* Lu-for-Al substitution at the (10-10) 180° domain wall of wurtzite-structure AlN, the zigzag inversion boundary IDB*, charge 0, one defect per 185 Å² of wall, wall moving held flat: r2SCAN+rVV10 (remark: not checked against measurements) barrier to the wall stepping through the defect in the more favorable direction 5.988 eV, Ea for the wall step through the defect, harder direction 6.115 eV, overall energy barrier for the domain wall to pass the defect, easier direction 6.081 eV, ΔE_barrier for the DW to pass the defect, overall, harder direction 6.115 eV, pristine-wall migration barrier for the same area of wall 6.034 eV
* N substituting for O at the 180° domain wall on (010) in ferroelectric orthorhombic (Pca2_1) Hf₀.₅Zr₀.₅O₂, with the tetragonal pattern kept and the polar layers in register, cations ordered in planes that alternate along c, at -2% biaxial strain across the polar axis, charge -1, defect at (0.25, 0.75, 0.25) of the non-polar parent's cell, 3-fold O site, one defect per 53 Å² of wall, wall moving with oxygen staying in its cation tetrahedron: r2SCAN on r2SCAN+rVV10 geometries (remark: not checked against measurements; uncorrected for its images' field, which can attract the wall) barrier to the wall stepping through the defect in the more favorable direction 0.015 eV, overall energy barrier for the domain wall to pass the defect, easier direction 0.534 eV, ΔE_barrier for the DW to pass the defect, overall, harder direction 0.572 eV
* Ba-for-Al substitution at the (11-20) 180° domain wall of wurtzite-structure AlN, the armchair inversion boundary, charge -1, one defect per 107 Å² of wall, wall moving held flat: HSE06 on r2SCAN+rVV10 geometries (remark: not checked against measurements; uncorrected for its images' field, which can attract the wall) barrier to the wall stepping through the defect in the more favorable direction 2.090 eV, Ea for the wall step through the defect, harder direction 2.090 eV, overall energy barrier for the domain wall to pass the defect, easier direction 2.487 eV, ΔE_barrier for the DW to pass the defect, overall, harder direction 2.487 eV
* W in place of Hf at the 180° domain wall on (100) in polar orthorhombic (Pca21) HfO2, with the tetragonal pattern kept and the polar layers in register, charge +2, defect at (0, 0, 0) of the non-polar parent's cell, one defect per 51 Å² of wall, wall moving with oxygen staying in its cation tetrahedron: LDA on r2SCAN+rVV10 geometries (remark: not checked against measurements; the fixed cell favours places midway through a step; depends on the cell's width; uncorrected for its images' field, which can attract the wall) barrier to the wall stepping through the defect in the more favorable direction 0.650 eV, Ea for the wall step through the defect, harder direction 0.653 eV, overall energy barrier for the domain wall to pass the defect, easier direction 0.650 eV, ΔE_barrier for the DW to pass the defect, overall, harder direction 0.653 eV
* Si substituting for Hf at the 180° domain wall on (010) in ferroelectric orthorhombic (Pca2_1) HfO₂, with the tetragonal pattern reversed and the polar layers in register, which is locally Pbca, at -2% biaxial strain across the polar axis, charge 0, defect at (0, 0, 0) of the non-polar parent's cell, one defect per 52 Å² of wall, wall moving with oxygen crossing the cation plane: LDA on r2SCAN+rVV10 geometries (remark: not checked against measurements; a lower path may be missing) barrier to the wall stepping through the defect in the more favorable direction 0.383 eV, Ea for the wall step through the defect, harder direction 0.696 eV, overall energy barrier for the domain wall to pass the defect, easier direction 1.045 eV, ΔE_barrier for the DW to pass the defect, overall, harder direction 1.061 eV